[DFT (r2SCAN)] AlFeSc4 (space group C2/c): Sc–Fe nearest-neighbor distance = 2.65 Å, Sc–Al nearest-neighbor distance = 2.95 Å
[hybrid DFT (HSE06)] Cs4AmO5 (space group I4): theoretical min. direct gap = 2.28 eV